Simulation summary

Task: estimate the r²SCAN result for KAsF6 (space group R-3, No. 148).
Answer: computed smallest valence-to-conduction band gap at the same k-point 6.542 eV